DFT results

Compound & Case & Method & Remark & Result \\
\hline
amorphous HfO2 with 6.7 OH per nm² & reaction [C4H9S]* + Ru(tmm)(CO)3 → [C4H9S]Ru(tmm)(CO)2* + CO (Ru(tmm)(CO)3 = tricarbonyl(trimethylenemethane)ruthenium) at a full inhibitor layer of butanethiol (bound by BuSH + OH* → C4H9S* + H2O; 3.3 per nm²), 1.19 nm² cell, gas at 10 Pa & transition-state theory on ωB97M-V//r2SCAN+rVV10 & not checked against measurements; an unconfirmed saddle; one patch of a glass that a learned potential made; with estimated vibrations & Arrhenius activation energy of the reaction from the adsorbed state (250 °C) 1.61 eV; log10 of the rate constant of the reaction from the adsorbed state in s⁻¹ (250 °C) -1.8; log10 of the reverse rate constant in s⁻¹ (250 °C) 4.0; log10 of the reaction probability per collision (250 °C) -12.9 \\
hydroxylated monoclinic ZrO2(-111), with 4.5 bridging OH per nm² & reaction Ru(tmm)(CO)3 → Ru(tmm)(CO)2* + CO (Ru(tmm)(CO)3 = tricarbonyl(trimethylenemethane)ruthenium), 1.33 nm² cell, gas at 10 Pa & transition-state theory on r2SCAN+rVV10 & this method missed its lab check on sticking probabilities & Arrhenius activation energy of the reaction from the adsorbed state (250 °C) 1.47 eV; log10 of the prefactor of the reaction from the adsorbed state in s⁻¹ (250 °C) 12.7; log10 of the rate constant of the reaction from the adsorbed state in s⁻¹ (250 °C) -1.4; log10 of the reverse rate constant in s⁻¹ (250 °C) 9.6; log10 of the reaction probability per collision (250 °C) -12.3 \\
methylated amorphous SiO2 with 2.8 Si-CH3/nm² and 1.4 OH/nm² (model of SiOCH) & reaction O-H* + SiMe2(nOct)(NMe2) → O-SiMe2(nOct)* + HNMe2 (SiMe2(nOct)(NMe2) = (dimethylamino)dimethyl(octyl)silane), lateral cell area 2.90 nm², under 10 Pa of gas & transition-state theory on HSE06-D3(BJ)//r2SCAN+rVV10 & r2SCAN+rVV10 missed its lab check on sticking probabilities; one patch of a glass that a learned potential made; the slab may have a lower form & Arrhenius activation energy of the reaction from the adsorbed state (250 °C) 0.78 eV; log10 of the rate constant of the reaction from the adsorbed state in s⁻¹ (250 °C) 4.1; log10 of the reverse rate constant in s⁻¹ (250 °C) -2.2; log10 of the reaction probability per collision (250 °C) -6.1 \\
amorphous Si3N4 with 4.3 NH2 and 4.3 NH per 100 Å² of surface & reaction N-H* + HfCl4 → N-HfCl3* + HCl at a full inhibitor layer of 1,2,4-triazole (bound by triazole + NH2* → C2H2N3* + NH3; 3.4 per nm²), lateral cell area 1.16 nm², under 10 Pa of gas & transition-state theory on rev-vdW-DF2//r2SCAN+rVV10 & not checked against measurements; its edge-sharing tetrahedra may be unusually reactive; one patch of a glass that a learned potential made; the slab has a lower form; with estimated vibrations & Arrhenius activation energy of the reaction from the adsorbed state (250 °C) 1.95 eV; log10 of the rate constant of the reaction from the adsorbed state in s⁻¹ (250 °C) -5.7; log10 of the reverse rate constant in s⁻¹ (250 °C) 8.1; log10 of the reaction probability per collision (250 °C) -10.8 \\
bare tungsten(110) & reaction Hf(OiPr)4 → C12H27HfO4* + H* (by C-H scission; Hf(OiPr)4 = tetraisopropoxohafnium), lateral cell area 1.48 nm², under 10 Pa of gas & transition-state theory on r2SCAN+rVV10 & this method missed its lab check on sticking probabilities; with estimated vibrations & Arrhenius activation energy of the reaction from the adsorbed state (250 °C) 0.53 eV; log10 of the prefactor of the reaction from the adsorbed state in s⁻¹ (250 °C) 12.7; log10 of the rate constant of the reaction from the adsorbed state in s⁻¹ (250 °C) 7.6; log10 of the reverse rate constant in s⁻¹ (250 °C) 0.6; log10 of the reaction probability per collision (250 °C) 0.0 \\
a-Al2O3 with a surface OH coverage of 7.2 per nm² & reaction [C2H3O2]* + Ru(EtCp)2 → EtCp* + [C2H3O2]Ru(EtCp)* (Ru(EtCp)2 = bis(ethylcyclopentadienyl)ruthenium) at a full inhibitor layer of acetic acid (bound by AcOH + OH* → C2H3O2* + H2O; 5.4 per nm²), lateral cell area 1.11 nm², under 10 Pa of gas & transition-state theory on ωB97M-V//r2SCAN+rVV10 & not checked against measurements; crowded by its periodic images; from a constrained structure, not a true saddle; one patch of a glass that a learned potential made; the reference layer relaxed to a lower form; the slab has a lower form; with estimated vibrations & Arrhenius activation energy of the reaction from the adsorbed state (250 °C) 5.24 eV; log10 of the rate constant of the reaction from the adsorbed state in s⁻¹ (250 °C) -38.6 \\
a-TiO2 with a surface OH coverage of 4.1 per nm² & reaction O-H* + Ti(NMe2)4 → O-Ti(NMe2)3* + HNMe2 (Ti(NMe2)4 = tetrakis(dimethylamido)titanium) at a full inhibitor layer of bis(dimethylamino)dimethylsilane (bound by SiMe2(NMe2)2 + H* → SiC4H12N* + C2H7N; 2.0 per nm²), less one molecule per cell,, lateral cell area 1.46 nm², under 10 Pa of gas & transition-state theory on HSE06-D3(BJ)//r2SCAN+rVV10 & not checked against measurements; an unconfirmed saddle; one patch of a glass that a learned potential made; with estimated vibrations & Arrhenius activation energy of the reaction from the adsorbed state (250 °C) 0.81 eV; log10 of the rate constant of the reaction from the adsorbed state in s⁻¹ (250 °C) 5.3; log10 of the reverse rate constant in s⁻¹ (250 °C) 3.4; log10 of the reaction probability per collision (250 °C) -5.3 \\
OH-passivated 4H-SiC(0001) (one Si–OH bond per topmost Si) & reaction O-H* + RuO4 → O-RuO3(OH)*, lateral cell area 0.98 nm², under 10 Pa of gas & transition-state theory on rev-vdW-DF2//r2SCAN+rVV10 & this method missed its lab check on sticking probabilities; a higher saddle may lie on the way; an electron probably moves on adsorption; on the hexagonally stacked one of this polytype's two terraces; the path was followed in a higher electronic state & Arrhenius activation energy of the reaction from the adsorbed state (250 °C) 1.27 eV; log10 of the rate constant of the reaction from the adsorbed state in s⁻¹ (250 °C) -0.6; log10 of the forward rate per site in s⁻¹, ignoring the reverse reaction (250 °C) -9.9 \\
a-InGaZnO4 with a surface OH coverage of 6.9 per nm² & reaction O-H* + Hf(NMe2)4 → O-Hf(NMe2)3* + HNMe2 (Hf(NMe2)4 = tetrakis(dimethylamido)hafnium) at a full inhibitor layer of butanethiol (bound by BuSH + OH* → C4H9S* + H2O; 5.2 per nm²), less one molecule per cell,, lateral cell area 1.16 nm², under 10 Pa of gas & transition-state theory on r2SCAN+rVV10 & not checked against measurements; a surface atom is drawn up, over an unknown barrier; an unconfirmed saddle; one patch of a glass that a learned potential made; the slab has a lower form; with estimated vibrations & Arrhenius activation energy of the reaction from the adsorbed state (250 °C) 1.34 eV; log10 of the prefactor of the reaction from the adsorbed state in s⁻¹ (250 °C) 10.0; log10 of the rate constant of the reaction from the adsorbed state in s⁻¹ (250 °C) -2.9; log10 of the reverse rate constant in s⁻¹ (250 °C) 8.6; log10 of the reaction probability per collision (250 °C) -16.7 \\
a-Ta2O5 with a surface OH coverage of 4.7 per nm² & reaction O-H* + Ru(PhEt)(Et-chd) → O-Ru(PhEt)(Et-chd·H)* (Ru(PhEt)(Et-chd) = (1-ethyl-1,4-cyclohexadiene)(ethylbenzene)ruthenium), lateral cell area 1.27 nm², under 10 Pa of gas & transition-state theory on r2SCAN+rVV10 & this method missed its lab check on sticking probabilities; a lower path may exist; a structure isn't fully relaxed; one patch of a glass that a learned potential made; the slab has a lower form; with estimated vibrations & Arrhenius activation energy of the reaction from the adsorbed state (250 °C) 0.59 eV; log10 of the prefactor of the reaction from the adsorbed state in s⁻¹ (250 °C) 11.7; log10 of the rate constant of the reaction from the adsorbed state in s⁻¹ (250 °C) 6.0; log10 of the forward rate per site in s⁻¹, ignoring the reverse reaction (250 °C) 4.0 \\
bare molybdenum(110) & reaction MoO2(acac)2 → C10H13MoO6* + H* (by C-H scission; MoO2(acac)2 = bis(acetylacetonato)dioxomolybdenum) at a full inhibitor layer of butanethiol (bound by BuSH → C4H9S* + ½ H2; 5.9 per nm²), less one molecule per cell,, lateral cell area 1.54 nm², under 10 Pa of gas & transition-state theory on rev-vdW-DF2//r2SCAN+rVV10 & not checked against measurements; an unconfirmed saddle; with estimated vibrations & Arrhenius activation energy of the reaction from the adsorbed state (250 °C) 1.44 eV; log10 of the rate constant of the reaction from the adsorbed state in s⁻¹ (250 °C) -4.4; log10 of the reaction probability per collision (250 °C) -17.6 \\
TiN (100), bare & reaction [C4H9O3P]H* + Ru(EtCp)2 → [C4H9O3P]Ru(EtCp)* + EtCpH (Ru(EtCp)2 = bis(ethylcyclopentadienyl)ruthenium) at a full inhibitor layer of butylphosphonic acid (bound by BuPO3H2 → PC4H10O3* + ½ H2; 5.6 per nm²), less one molecule per cell,, lateral cell area 1.78 nm², under 10 Pa of gas & transition-state theory on optB88-vdW//r2SCAN+rVV10 & not checked against measurements; from a constrained structure, not a true saddle; with estimated vibrations & Arrhenius activation energy of the reaction from the adsorbed state (250 °C) 6.56 eV; log10 of the rate constant of the reaction from the adsorbed state in s⁻¹ (250 °C) -49.7; log10 of the reaction probability per collision (250 °C) -61.3 \\
amorphous WO3 slab with a surface OH density of 4.1 per nm², modeling the native oxide on tungsten & reaction O-H* + Ru(tmm)(CO)3 → O-Ru(CO)3(tmm·H)* (Ru(tmm)(CO)3 = tricarbonyl(trimethylenemethane)ruthenium) at a full inhibitor layer of acetic acid (bound by AcOH + OH* → C2H3O2* + H2O; 3.4 per nm²), less one molecule per cell,, lateral cell area 1.46 nm², under 10 Pa of gas & transition-state theory on rev-vdW-DF2//r2SCAN+rVV10 & not checked against measurements; from a constrained structure, not a true saddle; one patch of a glass that a learned potential made; with estimated vibrations & Arrhenius activation energy of the reaction from the adsorbed state (250 °C) 0.92 eV; log10 of the rate constant of the reaction from the adsorbed state in s⁻¹ (250 °C) 4.1; log10 of the reverse rate constant in s⁻¹ (250 °C) 6.1; log10 of the forward rate per site in s⁻¹, ignoring the reverse reaction (250 °C) -4.1 \\
bare copper(111) & reaction Hf(NMe2)4 → C8H23HfN4* + H* (by C-H scission; Hf(NMe2)4 = tetrakis(dimethylamido)hafnium) at a full inhibitor layer of pyrrole (bound by pyrrole → C4H4N* + ½ H2; 4.0 per nm²), lateral cell area 1.48 nm², under 10 Pa of gas & transition-state theory on r2SCAN+rVV10 & not checked against measurements; the inhibitors move aside, over an unknown barrier; with estimated vibrations & Arrhenius activation energy of the reaction from the adsorbed state (250 °C) 0.92 eV; log10 of the prefactor of the reaction from the adsorbed state in s⁻¹ (250 °C) 9.9; log10 of the rate constant of the reaction from the adsorbed state in s⁻¹ (250 °C) 1.1; log10 of the reverse rate constant in s⁻¹ (250 °C) 8.3; log10 of the reaction probability per collision (250 °C) -11.2 \\
bare ruthenium(0001) & reaction Ru(EtCp)2 → C14H17Ru* + H* (by C-H scission; Ru(EtCp)2 = bis(ethylcyclopentadienyl)ruthenium) at a full inhibitor layer of methoxytrimethylsilane (bound by SiMe3(OMe) → SiC4H11O* + ½ H2; 2.5 per nm²), less one molecule per cell,, lateral cell area 1.57 nm², under 10 Pa of gas & transition-state theory on optB88-vdW//r2SCAN+rVV10 & not checked against measurements; a higher saddle may lie on the way; with estimated vibrations & Arrhenius activation energy of the reaction from the adsorbed state (250 °C) 0.75 eV; log10 of the rate constant of the reaction from the adsorbed state in s⁻¹ (250 °C) 5.6; log10 of the reverse rate constant in s⁻¹ (250 °C) 6.1; log10 of the reaction probability per collision (250 °C) -3.4 \\
bare C54-TiSi2(001) & reaction [C6H6N]* + HfCl4 → Cl* + [C6H6N]HfCl3 at a full inhibitor layer of aniline (bound by aniline → C6H6N* + H*; 4.5 per nm²), less one molecule per cell,, 1.57 nm² cell, gas at 10 Pa & transition-state theory on rev-vdW-DF2//r2SCAN+rVV10 & not checked against measurements; from a constrained structure, not a true saddle; the products lie above the transition state; the slab has a lower form; with estimated vibrations & Arrhenius activation energy of the reaction from the adsorbed state (250 °C) 0.53 eV; log10 of the rate constant of the reaction from the adsorbed state in s⁻¹ (250 °C) 8.0; log10 of the reaction probability per collision (250 °C) -5.3 \\
Si(110), with one H on each top Si atom & reaction Si-H* + BuSH → Si-SBu* + H2 (BuSH = butanethiol), 1.25 nm² cell, gas at 10 Pa & transition-state theory on rev-vdW-DF2//r2SCAN+rVV10 & this method missed its lab check on sticking probabilities; with estimated vibrations & Arrhenius activation energy of the reaction from the adsorbed state (250 °C) 1.61 eV; log10 of the rate constant of the reaction from the adsorbed state in s⁻¹ (250 °C) -3.7; log10 of the reverse rate constant in s⁻¹ (250 °C) -6.4; log10 of the reaction probability per collision (250 °C) -17.4 \\
NH2/OH/NH-terminated amorphous Si2N2O (1.7, 3.4 and 3.4 groups/nm², respectively) & reaction Ru(tmm)(CO)3 → Ru(tmm)(CO)2* + CO (Ru(tmm)(CO)3 = tricarbonyl(trimethylenemethane)ruthenium) at a full inhibitor layer of (dimethylamino)trimethylsilane (bound by SiMe3(NMe2) + H* → SiC3H9* + C2H7N; 2.5 per nm²), lateral cell area 1.18 nm², under 10 Pa of gas & transition-state theory on r2SCAN+rVV10 & not checked against measurements; a spectator ligand has slipped on or left its metal; from a constrained structure, not a true saddle; its edge-sharing tetrahedra may be unusually reactive; one patch of a glass that a learned potential made; the slab has a lower form; with estimated vibrations & Arrhenius activation energy of the reaction from the adsorbed state (250 °C) 2.78 eV; log10 of the prefactor of the reaction from the adsorbed state in s⁻¹ (250 °C) 13.7; log10 of the rate constant of the reaction from the adsorbed state in s⁻¹ (250 °C) -13.1; log10 of the reverse rate constant in s⁻¹ (250 °C) 10.9; log10 of the reaction probability per collision (250 °C) -27.1 \\